Calculations on Ag₂Au₃Sb (Cmmm) with r2SCAN yield a dNN(Ag–Au) of 2.89 Å and a dNN(Au–Sb) of 2.94 Å.
Calculations on Ra₃Gd₂MoO₉ (P3̄m1) with r2SCAN yield a Gd-site μ_spin magnitude (incl. SOC) of 6.77 μB and a total spin magnetic moment with spin-orbit coupling of 13.94 μB per formula unit.
Calculations on ziesite (Cu₂V₂O₇) with r2SCAN yield a valence-band separation Ev1 − Ev2 within the VBM spin channel of 0.00 eV.
Calculations on LiSrSeBr (R3̄m) with r2SCAN + spin-orbit coupling yield a VB spin splitting of 0.00 meV, a valence-band spin-splitting constant of 0.00 eV Å, a conduction band spin-splitting energy of 0.00 meV and a conduction-band spin-splitting coefficient α of 0.00 eV Å.